Compound; Space group; Case; Functional; Remark; Highest zone-center phonon frequency [cm-1]
K2AsBr5; C2; on the lattice of K2SbBr5; DFT (r2SCAN); without LO-TO splitting; 242